Simulation summary

Within r2SCAN, CrPrGe3 [P6_3/mmc] (remark: 4f moments left out) is found to have a net moment of 0.00 μB per atom.
The (11-3) surface of Ni5B2 [C2/c] (no spin) was studied in r2SCAN, where its work function equals 5.02 eV.